## P on S's site in free-standing monolayer PdS2 (pentagonal)
rev-vdW-DF2 results
equilibrium charge state at midgap: 0.00 e

## O interstitial in amorphous In-Ga-Zn-O (In:Ga:Zn = 4:2:3), charge -2, as an oxide ion, with O bonded to Zn at 1.95 Å, In at 2.19 Å, In at 2.22 Å, In at 2.31 Å
r2SCAN results
remark: a learned potential made the glass
maximum harmonic wavenumber ν̃_max of the defect atoms, host held fixed: 539 cm^-1
net atomic charge of that O from Bader analysis: -1.29 e

## elementary step AlFI* → AlI* + F* at the Al/Ni-terminated (110) surface of NiAl
RPBE//rev-vdW-DF2 results
ETS − EIS, with the adsorbed reactant as initial state: 0.68 eV

## a-HfO2 (6.7 OH/nm²), bis(cyclopentadienyl)dimethylhafnium adsorbed on a full inhibitor layer of aniline (bound by aniline + OH* → C6H6N* + H2O; 4.2 per nm²), less one molecule per cell,, cell footprint 1.19 nm², gas pressure set to 10 Pa
transition-state theory on rev-vdW-DF2//r2SCAN+rVV10 results
remark: not checked against measurements; one patch of a glass that a learned potential made; with estimated vibrations
log10 θeq of the intact molecule at 250 °C, neglecting reactions: -8.3

## reactant complex of the gas-phase reaction Al(CH3CH(CH3)O)(CH3)2 + Si(O)(OSiH3)2 → Al(OSi(OSiH3)2(OCH(CH3)2))(CH3)2, singlet; second reactant: a molecular model of a silanone, which is an Si=O; surface modeled: silica
ωB97X-D3(BJ) results
Al-O internuclear distance for the bond broken in going from reactants to products: 1.88 angstrom
Mayer bond order (MBO) of the Al–O bond cleaved during the reaction: 0.56
distance between the Al and O atoms that become bonded in the reaction: 3.87 angstrom
Mayer bond order of the new Al–O bond made by the reaction: 0.00
distance between the Si and O atoms that become bonded in the reaction: 1.72 angstrom
Mayer bond order of the new Si–O bond made by the reaction: 0.79

## C6H6/Ru(0001), in-plane cell area 1.02 nm²
RPBE//rev-vdW-DF2 results
remark: not checked against measurements
average E_ads at 1.0 adsorbates/nm², negative for exothermic adsorption: -0.64 eV
average E_ads at 2.0 adsorbates/nm², negative for exothermic adsorption: -0.37 eV
average E_ads at 2.9 adsorbates/nm², negative for exothermic adsorption: 0.19 eV

## ordinary near-interfacial Si–Si bond in a SiO2-on-Si0.75Ge0.25(001) stack (Si0.75Ge0.25 strained to a∥ = a_Si), d_int = 1.6 Å in Si0.75Ge0.25 (interface #1), 1NN shell: 1 O, 3 Si
HSE06 results
remark: one site in one model; one charge is only metastable; this method missed its lab check; includes rebonding
ΔQ = (Σ mi ΔR_i²)^½ between charge states +2 and 0: 13.2 amu^½ Å

## HfO2:Sr (Pca2₁, 3.12% cation-site substitution, 1.56% of O sites vacant for charge balance), film orientation (001), biaxial strain 0%, one Hf31SrO63 SQS, switching path: uniform, via tetragonal
r2SCAN+rVV10 results
remark: this method missed its lab check; the tetragonal structure is distorted; real films switch at far lower fields
Ec,int from the path's maximum slope, forward direction: 17.7 MV/cm
homogeneous-switching coercive field from the path's steepest slope, backward: 11.1 MV/cm

## Heusler Pd2ScAl (Fm-3m), (110) single crystal, in-plane transport perpendicular to [1-10], fully diffuse surface scattering (p = 0)
r2SCAN + a Boltzmann size-effect model results
remark: not checked against measurements; its bulk resistivity comes from a calculation that missed its lab check; the lattice has imaginary phonons at 295 K in one or more functionals
electrical resistivity as a 5 nm thin film at 295 K: 26.5 μΩ cm
electrical resistivity as a 10 nm thin film at 295 K: 23.8 μΩ cm
electrical resistivity as a 20 nm thin film at 295 K: 22.4 μΩ cm

## a-SrTiO3, reaction Sr-O + H2O → Sr-OH + H-O of one molecule with one Sr-O bond, one Sr–O bond (2.76 Å, chosen for a low saddle-point energy), Sr under attack 7-fold coordinated by O, leaving O shared by 2 Ti and 2 Sr at 93°, 95° and 135° to the bond
PBE0-D3(BJ) on r2SCAN+rVV10 geometries results
remark: a learned potential made the glass; the attacked bond doesn't fully break
computed E_LUMO − E_HOMO at Γ for the TS cell: 5.45 eV
computed zone-center band gap of the reacted supercell: 5.42 eV

## gaseous CHFI2⁻, doublet, anion of: fluorodiiodomethane
ωB97X-D3(BJ) results
C–H distance: 1.089 angstrom
C–F distance: 1.356 angstrom
shortest distance from the central carbon atom to a ligand iodine atom: 2.150 angstrom
maximum centre-to-ligand C–I distance: 2.825 angstrom
θ(F–C–H): 110 deg
smallest ∠(F–C–I): 109 deg

## solid Ru(C6H8)(C6H6) (C6H8 has SMILES C1=CCCC=C1), crystal of discrete molecules, P212121, 4 f.u. per primitive cell
PBE0-D4//rev-vdW-DF2 results
remark: the same calculation in rev-vdW-DF2 missed its lab check on differences between like compounds; melting and decomposition are ignored; this method overstates metal-organics' vapor pressures, on average over tenfold; a very soft mode may overstate the entropy and pressure
log₁₀(P_sat/Pa) at 25 °C: 1.3
log₁₀(P_sat/Pa) at 50 °C: 2.4
log₁₀(P_sat/Pa) at 100 °C: 4.2
log₁₀(P_sat/Pa) at 150 °C: 5.5
sublimation temperature at 1 Torr vapor pressure: 316 K